First-principles data

DFT (r2SCAN) predicts that Te-site S (S_Te) in Na3TeH [P63/mmc] (sublattice concentration 1/6) has an energy of substitution of 0.14 eV.

r²SCAN-L gives VMoFe2 [P4/mmm] a calculated Eg of 0.00 eV.

hybrid DFT (HSE06) predicts that C substituting for S (site 1 of 3) in AgCd2GaS4 [Pmn21] (1 in 16) has a calculated gap between the highest occupied and lowest unoccupied levels of 1.138 eV, a net spin magnetic moment per cell of 2 μB and a max. atomic spin moment ms of 0.923 μB.

DFT (r2SCAN) predicts that a neutral H interstitial in Ti2RuAl3 [P63/mmc] (36-atom cell) has a density of electronic states g(E) within roughly 0.4 eV on either side of the Fermi level of 0.801 states/eV per atom.

DFT (r2SCAN) predicts that Ga3Al3P4As2 [Cm] has an a-axis length of 14.53 Å, a lattice parameter b of 3.904 Å and a cell parameter along the c axis of 9.322 Å.

DFT-PBEsol gives the (10-10) Pb4Cd2Se5Te surface [P-3m1] (11.0 Å thick) a calculated Eg of 0.64 eV.

DFT (r2SCAN) predicts that Hf4Ta2Al3C3 [C2/c] has a density of electronic states g(E) within roughly 0.4 eV on either side of the Fermi level of 0.312 states/eV per atom.

PET-OMat-S (machine-learned potential) predicts that Pb substituting for In in WIr2In [P4/mmm] (1 in 8) has an energy of substitution of 1.62 eV.

DFT-PBEsol predicts that Al-site Ni (Ni_Al) in khatyrkite (Al2Cu) (with 25% nickel) has a density of electronic states g(E) within roughly 0.4 eV on either side of the Fermi level of 0.415 states/eV per atom.

PET-OMAD-S (machine-learned potential) gives the (010) Mg3S2Se surface [Immm] (7.9 Å thick) a specific surface energy of 0.44 J/m².

DFT (r2SCAN) gives the (11-20) surface of RbK5P2 [P3m1] (5.7 Å film) an E_vac − E_VBM of 1.79 eV.

vdW-DF2 predicts that Cs4CuAgAs2 [C2/m] has a heat of formation of -0.55 eV atom⁻¹.

rVV10 gives a neutral Cu-on-As antisite (Cu_As) in CuAsSe2 [Pnma] (32-atom cell, μi = μi(pure element)) a defect formation energy of 0.24 eV.

DFT (r2SCAN) gives TaRhAl2 [P4/mmm] an a-axis length of 2.927 Å, a cell parameter along the c axis of 6.927 Å, a density of 9.450 g/cm^3, a mean nearest-neighbour (NN) spacing of 2.630 Å and a shortest nearest-neighbor distance of 2.554 Å.

DFT-PBEsol gives the (100) surface of La2AgSn2 [P4/mbm] (7.6 Å film) a density of electronic states g(E) within roughly 0.2 eV on either side of the Fermi level of 0.793 states/eV per atom.

HISS predicts that the (110) CaZnIn4 surface [Cmcm] (8.6 Å thick) (remark: doubtful) has a density of electronic states g(E) within roughly 0.2 eV on either side of the Fermi level of 0.310 states/eV per atom.

r²SCAN+rVV10 predicts that SnGe3Pb3C3 [R3m] has an average volume per atom of 19.7 Å3/atom.

DFT (r2SCAN) predicts that a neutral Se vacancy (site 2 of 5) in MgZn5SSe5 [Pm] (24-atom cell, from the pure elements) (remark: doubtful: it includes the strain energy of another functional's geometry) has a defect formation energy of 4.04 eV.

PET-MAD-S 1.6 (machine-learned potential) predicts that Nb-site W (W_Nb) (site 2 of 2) in Ta2Nb3VN6 [P-6m2] (sublattice concentration 1/12) has an energy of substitution of 2.57 eV.

DFT-PBEsol gives neutral interstitial H (H_i) in Cs2NaAsBr6 [Fm-3m] (30 atoms/cell) (remark: doubtful: the moment doesn't fit the electron count, so bands are partly filled on this k-mesh) a calculated widest DOS gap near the Fermi level EF of 1.970 eV and a calculated gap between the highest occupied and lowest unoccupied levels of 0.000 eV.

DFT-PBEsol gives S-site Br (Br_S) (site 5 of 5) in Pb2Sn2HgS5 [Cm] (sublattice concentration 1/15) (remark: doubtful) an energy of substitution of 0.03 eV.

DFT-PBEsol gives TiCuGa [P-62m] a heat of formation of -0.32 eV atom⁻¹.

DFT (r2SCAN) predicts that the (100) surface of SrNi2P2 [I4/mmm] (15.6 Å film) has a specific surface energy of 1.08 J/m².

HSEsol gives Bi substituting for Sc (next to 3 Si and 3 Te) in Sc8Si3Te4Se [R-3m] (1 in 16) a density of electronic states g(E) within roughly 0.4 eV on either side of the Fermi level of 0.255 states/eV per atom.

MS-PBEl predicts that a neutral As-site vacancy (V_As) (site 1 of 4) in Al3As2Sb [Pm] (48 atoms/cell) (remark: doubtful) has a net spin magnetic moment per cell of 0.490 μB and a max. atomic spin moment ms of 0.038 μB.

hybrid DFT (HSE06) gives a neutral Hg interstitial in Cd5Hg3S4Se4 [R3m] (48-atom cell) a calculated widest DOS gap near the Fermi level EF of 0.654 eV and a calculated gap between the highest occupied and lowest unoccupied levels of 0.654 eV.

HSE12s gives barium peroxide [Cmce] a calculated widest DOS gap near the Fermi level EF of 4.632 eV and a calculated gap between the highest occupied and lowest unoccupied levels of 4.632 eV.

DFT-PBEsol gives neutral interstitial O (O_i) in Co7Ge2Si2 [P3m1] (33-atom cell, μi = μi(pure element)) a defect formation energy of -1.49 eV.

SevenNet-l3i5 (machine-learned potential) predicts that CuFeSb [R3m] has a heat of formation of 0.13 eV atom⁻¹.

DFT-PBEsol gives a neutral Sc-on-Pd antisite (4-fold site) in Sc2HfPd3Ge3 [Amm2] (36-atom cell, from the pure elements) a defect formation energy of 0.83 eV.

DFT-PBEsol predicts that Mo-site Pd (Pd_Mo) in A15 Mo3Ir (sublattice concentration 1/24) has an energy of substitution of 0.25 eV.

M06-SX gives Pb4Sn2Se3Te3 [P1] a calculated widest DOS gap near the Fermi level EF of 0.583 eV and a calculated gap between the highest occupied and lowest unoccupied levels of 0.583 eV.